bare, distorted (100) surface of cubic TaN, Sn atom (in ClSn; bonded to Cl, and to Ta of the surface) of reacted SnCl4 (split into Cl2Sn (on Ta) and 2 × Cl (on Ta)), coverage 0.65 × 10¹⁴ cm⁻² by r²SCAN ΔSCF on r²SCAN+rVV10 geometries (remark: not checked against measurements; the thin slab distorts; the surface is metastable, as it has a lower form; the slab is probably too thin, so it may be 0.4 eV off; other products may be lower) => work-function-corrected Sn 3d5/2 binding energy shift vs. Sn with 4 bonded Cl neighbours in SnCl4 vapour (Φ of the adsorbate-free surface added) -6.05 eV, tin 3d5/2 chemical shift (initial-state part, relative to tin bonded to 4 Cl in SnCl4 vapour, after adding the work function of the surface without adsorbates) -3.31 eV, final-state (FS) term of the Sn 3d5/2 CLS (ref. Sn bound to 4 Cl in SnCl4 gas, adsorbate-free surface WF added) -2.74 eV
hexagonal BN, Al-for-B substitution (AlB), at the measured lattice, charge -1, spin 1/2, about Cs symmetry, nucleus: N with 2 B at 1.41 Å and 1 Al at 1.79 Å, 3.34 Å from the atom with the most spin by HSE06 (remark: this charge is never the stable one) => isotropic part of the nitrogen-14 hyperfine tensor 12.0 MHz, ¹⁴N anisotropic hyperfine constant b (A∥ = a + 2b) 2.60 MHz, ¹⁴N nuclear quadrupole coupling constant -2.46 MHz, quadrupolar asymmetry parameter ηQ 0.19, atomic spin population (Voronoi partitioning) 0.050 electrons, s-orbital spin population in the atom's PAW sphere 0.004 electrons
amorphous oxide of In and Zn in the atomic ratio 5:1, O atom (bonded to 2 In and 2 Zn; 3.88 Å from the defect) at interstitial H (charge -1; as a hydroxyl; nearest metals Zn at 2.5 Å, In at 2.6 Å, In at 2.6 Å, In at 2.7 Å and In at 3.1 Å) by r2SCAN (remark: such values missed their lab check; a learned potential made the glass; it may ionize in a larger cell; metals trap two of the electrons, and in HSE06 such forms are almost never as stable as charge +1; includes a lasting rearrangement of the glass) => oxygen-17 quadrupolar coupling C_Q 3.64 MHz, ηQ 0.41
SnF4(001), reaction Sn* + 4 F* + 3 HBr(g) → Sn vacancy + SnFBr3(g) + 3 HF(g) at a top Sn atom (originally bonded to 6 F), periodic surface cell, 1.65 nm² in area by r²SCAN+rVV10 (remark: this method missed its lab check on which materials etch) => overall reaction energy, normalized per atom removed 2.89 eV
gaseous NHBr, name: bromohydridonitrogen by binary-encounter-Bethe (BEB) theory on G0W0 levels//ωB97X-D3(BJ) (remark: not checked against measurements) => total electron-impact ionization cross section at 100 eV 6.09 Å², total electron-impact ionization cross section at 200 eV 4.75 Å², total electron-impact ionization cross section at 500 eV 2.74 Å², total electron-impact ionization cross section at 1000 eV 1.65 Å²
dissociation of adsorbed Pt(CH3) into adsorbed Pt(CH2) and H on Pt(111) by harmonic transition-state theory on RPBE//rev-vdW-DF2 (remark: the barrier may be too low, as DFT didn't follow the whole path) => log10 of the rate constant of the forward reaction in s⁻¹ at 200 °C 2.3, log10 of the rate constant of the forward reaction in s⁻¹ at 300 °C 4.0, log10 of the rate constant of the forward reaction in s⁻¹ at 400 °C 5.3, log10 of the reverse rate constant in s⁻¹ at 300 °C, per site at unit coverages 7.0
Si2V [No. 180], interstitial S atom (S_i), in equilibrium with S2 at 1 bar, compound phases excluded by r2SCAN (remark: not checked against measurements) => log10 of the sulfur solubility (atoms per host atom) at 100 °C -70.3, log10 of the sulfur solubility (atoms per host atom) at 400 °C -41.4, log10 of the sulfur solubility (atoms per host atom) at 800 °C -28.0
gas-phase dissociative ionization e⁻ + MnCp(CO)2(OH2) → Mn(CO)2(OH2)⁺ + Cp + 2 e⁻ by ωB97M-V//ωB97X-D3(BJ) (remark: not checked against measurements) => thermochemical threshold at 0 K 9.19 eV
amorphous oxide of In and Ga in the atomic ratio 1:1, O atom (bonded to 3 In and 1 Ga; 2.54 Å from the defect) at interstitial H (charge +1; as a hydroxyl; nearest metals Ga at 2.4 Å, Ga at 2.5 Å, In at 2.6 Å, In at 2.6 Å and In at 2.7 Å) by LAK on r²SCAN geometries (remark: such values missed their lab check; a learned potential made the glass; the sign means little, as η is near 1) => oxygen-17 quadrupolar coupling C_Q -2.35 MHz
amorphous Ga2O3, O vacancy (charge +1; the missing O was bonded to 3 Ga; nearest metals Ga at 1.8 Å, Ga at 1.9 Å, Ga at 2.2 Å, Ga at 3.4 Å and Ga at 3.5 Å) by HSE06 (remark: not checked against measurements; a learned potential made the glass) => excess energy over the mean of the next higher and next lower charge states (positive means never the ground state) 1.51 eV
amorphous multicomponent oxide with In, Ga and Zn cations in a mole ratio of 3:2:1, O atom (bonded to 2 In and 2 Ga; 3.87 Å from the defect) at an O vacancy with one H 2.0 Å away (charge -1; as H on metal; the missing O was bonded to 3 In and 1 Ga; the metals nearest to the vacant site are Ga at 1.8 Å, In at 1.8 Å, In at 2.2 Å, In at 2.4 Å and Ga at 3.8 Å) by r2SCAN (remark: such values missed their lab check; a learned potential made the glass; it may ionize in a larger cell; metals trap two of the electrons, and in HSE06 such forms are almost never as stable as charge +1) => oxygen-17 quadrupolar coupling C_Q 2.55 MHz, ηQ 0.75
6-atom Pd cluster on the bare RuAl(110) surface, not reacted with the substrate by RPBE (remark: the same calculation in r2SCAN+rVV10 missed its lab check) => energy of the heaped or upright form relative to the flat-lying form 1.18 eV